| Formula | Symmetry | System | Theory | Remark | Segregation energy per Rh atom from the bulk to the relaxed fracture surface (negative for an embrittler) [eV] | Relative shift of the relaxed separation work from the pure-crystal value [%] |
|---|---|---|---|---|---|---|
| cubic aluminum (Al) | #225 | cleavage along a (111) plane doped with Rh at Al sites, 1 Rh per 4 primitive in-plane unit cells (planar density 3.63 × 10¹⁴ cm⁻²), electrically neutral cell, fracture plane between layers initially 2.30 Å apart | PBEsol on rescaled r²SCAN geometries | the same calculation in r2SCAN missed its lab check | 0.19 | 5.5 |